Calculated properties

DFT-PBE predicts that C5Si7 in P3m1 (+1.8% shear strain between [1-100] and [0001]) has an average DOS within approximately ±0.4 eV of the Fermi level of 0.167 states/eV per atom, a strain energy E_s of 1.161 meV/atom and a shearing stress of 1.697 GPa. DFT-PBEsol predicts that W2MoReTe8 in Pm, No. 6 has an average DOS within approximately ±0.4 eV of the Fermi level of 0.365 states/eV per atom.